r²SCAN on a learned potential's paths predicts that Cu$_{\mathrm{i}}$ diffusion in wurtzite-stannite HgCu$_2$SiS$_4$ (ion charge: 1, path: the easiest that leads in all three directions) has a 3D migration barrier of 0.42 eV.

DD-RSH-CAM gives a H interstitial defect (H$_{\mathrm{i}}$) in orthorhombic calcium magnesium silicide (#62) (remark: further charges may be stable) a charge-state transition level (+/-) referenced to the VBM of 0.02 eV and a charge-state transition level (+/-) under the CBM of 0.18 eV.

r²SCAN with HSE06 band edges gives N on O's site in Li4UO5 (I4/m) (site 2b at 0 0 0.5) a ZPL energy for electron capture by the 0 charge state of 2.37 eV, a lattice relaxation energy for electron capture by the 0 charge state of 0.78 eV, a ⟨ħω⟩ (e⁻ capture, initial q = 0) of 66 meV, a lower bound on the electron–phonon coupling strength (Huang–Rhys S) for electron capture at defect charge 0 of 11.9, a classical NMP barrier (e⁻ capture, initial charge state 0) of 0.81 eV and an emission peak energy for radiative electron capture in charge state 0 of 1.59 eV.

r²SCAN with HSE06 band edges predicts that Dy on K's site in KBH4 (P42/nmc) (in equilibrium with the phases into which the crystal would decompose) has a ΔH$_f$ (E$_F$ = E$_{VBM}$ + E$_g$/2) of 1.81 eV.

r²SCAN+rVV10 predicts that the trigonal ordered Cd$_{0.5}$Zn$_{0.5}$Te(10$\bar{1}$0) surface (#156) (outermost layer ZnTe, subsurface CdTe, from the bulk band edges) has a conduction band minimum below the vacuum level of 4.18 eV.

r²SCAN with HSE06 band edges gives F at the O position (F$_{\mathrm{O}}$) in zircon-type erbium(III) phosphate (in the growth that favours it most) a ΔH$_f$ (E$_F$ = E$_{VBM}$ + E$_g$/2) of 1.63 eV.

DD-RSH-CAM predicts that Li at the Sr position (Li$_{\mathrm{Sr}}$) in monoclinic TaNdSr$_2$O$_6$ (#14) (remark: further charges may be stable; 4f levels left out) has a charge-state transition level (+/-) referenced to the VBM of 1.84 eV and a charge-state transition level (+/-) under the CBM of 4.80 eV.

r²SCAN+rVV10 with HSE06 band edges predicts that Li at the Zn position (Li$_{\mathrm{Zn}}$) in orthorhombic ZnTbCsSe$_3$ (#63) (remark: further charges may be stable; 4f levels left out) has a charge-state transition level (0/-) referenced to the VBM of 0.30 eV and a charge-state transition level (0/-) under the CBM of 2.68 eV.